Calculated properties

Cs5Sr2Sb3 (I4/mmm)
functional: SevenNet-l3i5 (machine-learned potential)
remark: without LO-TO splitting
maximum zone-center phonon frequency (no LO-TO splitting): 102 1/cm

MnCu₅ (P2/m)
functional: SevenNet-0 (machine-learned potential)
remark: without LO-TO splitting
maximum zone-center phonon frequency (no LO-TO splitting): 259 1/cm

ScAlO3 (R3c)
functional: SevenNet-l3i5 (machine-learned potential)
remark: without LO-TO splitting
maximum zone-center phonon frequency (no LO-TO splitting): 683 1/cm

CdAl₄ (R3̄m)
functional: PBE
remark: without LO-TO splitting
maximum zone-center phonon frequency (no LO-TO splitting): 304 1/cm

Hf₂ZrSSe₅ (Cm)
functional: PET-OMAD-S+D3(BJ) (machine-learned potential)
remark: without LO-TO splitting
maximum zone-center phonon frequency (no LO-TO splitting): 306 1/cm

yttrium niobate (P2/c)
functional: MACE-MPA-0+D3(BJ) (machine-learned potential)
remark: without LO-TO splitting
maximum zone-center phonon frequency (no LO-TO splitting): 765 1/cm
expt.: YNbO4 (M fergusonite (monoclinic), C2/c): highest zone-centre phonon = 815 cm⁻¹ (powder, Raman-active modes only, Raman spectroscopy)

TaNbC₂ (C2/m)
functional: PBEsol
remark: without LO-TO splitting
maximum zone-center phonon frequency (no LO-TO splitting): 682 1/cm

RuCuAl4 (R-3m)
functional: PET-OMat-S (machine-learned potential)
remark: without LO-TO splitting
maximum zone-center phonon frequency (no LO-TO splitting): 306 1/cm

BaSrSi₄ (I4̄m2)
functional: PET-OMAD-S (machine-learned potential)
remark: without LO-TO splitting
maximum zone-center phonon frequency (no LO-TO splitting): 431 1/cm

PtNiCuAl₂ (P3m1)
functional: EAM (force field)
remark: without LO-TO splitting
maximum zone-center phonon frequency (no LO-TO splitting): 307 1/cm

InAl₄P₃As₂ (Cm)
functional: PBE
remark: without LO-TO splitting
maximum zone-center phonon frequency (no LO-TO splitting): 418 1/cm

MoGaSi (P3₂12)
functional: PET-OMAD-S (machine-learned potential)
remark: without LO-TO splitting
maximum zone-center phonon frequency (no LO-TO splitting): 348 1/cm

Ni₃Ga₄ (C2/m)
functional: PBEsol
remark: without LO-TO splitting
maximum zone-center phonon frequency (no LO-TO splitting): 288 1/cm

Ni₂GeSi (Pmc2₁)
functional: PET-OMat-S (machine-learned potential)
remark: without LO-TO splitting
maximum zone-center phonon frequency (no LO-TO splitting): 363 1/cm

FePtGeSi (P2₁)
functional: MACE-MPA-0 (machine-learned potential)
remark: without LO-TO splitting
maximum zone-center phonon frequency (no LO-TO splitting): 377 1/cm

Si₃Ge₂Sn (P3m1)
functional: PET-OMAD-S (machine-learned potential)
remark: without LO-TO splitting
maximum zone-center phonon frequency (no LO-TO splitting): 453 1/cm

RuNiSi₄ (P4/mmm)
functional: SevenNet-l3i5 (machine-learned potential)
remark: doubtful: it relaxed to a cell whose proportions differ from the given one's by over 8%; without LO-TO splitting
maximum zone-center phonon frequency (no LO-TO splitting): 373 1/cm

WMoN₂ (Pmm2)
functional: PBEsol
remark: without LO-TO splitting
maximum zone-center phonon frequency (no LO-TO splitting): 586 1/cm

TaMoC₂ (Imm2)
functional: PET-OMAD-S (machine-learned potential)
remark: without LO-TO splitting
maximum zone-center phonon frequency (no LO-TO splitting): 612 1/cm

Ni₃Sn₂Sb₂ (C2/m)
functional: SevenNet-0 (machine-learned potential)
remark: without LO-TO splitting
maximum zone-center phonon frequency (no LO-TO splitting): 190 1/cm

Pt₄Tl₂Bi₃I₃ (Cm)
functional: PET-MAD-S 1.6+D3(BJ) (machine-learned potential)
remark: without LO-TO splitting
maximum zone-center phonon frequency (no LO-TO splitting): 154 1/cm

Fe₂SbAsS₂ (Pc)
functional: MACE-MPA-0 (machine-learned potential)
remark: without LO-TO splitting
maximum zone-center phonon frequency (no LO-TO splitting): 408 1/cm

La₂PtAuAl₆ (Cm)
functional: MACE-MPA-0 (machine-learned potential)
remark: without LO-TO splitting
maximum zone-center phonon frequency (no LO-TO splitting): 334 1/cm

Nb₂Cr₂CN (P4mm)
functional: PBEsol
remark: without LO-TO splitting
maximum zone-center phonon frequency (no LO-TO splitting): 645 1/cm

Mn2FeNi (P4/mmm)
functional: PBEsol
remark: without LO-TO splitting
maximum zone-center phonon frequency (no LO-TO splitting): 299 1/cm

WCr₂Si₆ (C222)
functional: PBEsol
remark: without LO-TO splitting
maximum zone-center phonon frequency (no LO-TO splitting): 476 1/cm

SrCdAlSi₂ (P3m1)
functional: PBE
remark: without LO-TO splitting
maximum zone-center phonon frequency (no LO-TO splitting): 310 1/cm

MnFeNi (I4mm)
functional: MEAM (force field)
remark: without LO-TO splitting
maximum zone-center phonon frequency (no LO-TO splitting): 245 1/cm

HfZrTiN₃ (Imm2)
functional: SevenNet-l3i5 (machine-learned potential)
remark: without LO-TO splitting
maximum zone-center phonon frequency (no LO-TO splitting): 515 1/cm

Pb₆S₅Se (P3̄m1)
functional: PET-OMat-S (machine-learned potential)
remark: without LO-TO splitting
maximum zone-center phonon frequency (no LO-TO splitting): 223 1/cm

VNbSe₄ (Cmmm)
functional: MACE-MPA-0 (machine-learned potential)
remark: without LO-TO splitting
maximum zone-center phonon frequency (no LO-TO splitting): 217 1/cm

Ga₂AlAs₂Sb (I4̄m2)
functional: PBE
remark: without LO-TO splitting
maximum zone-center phonon frequency (no LO-TO splitting): 344 1/cm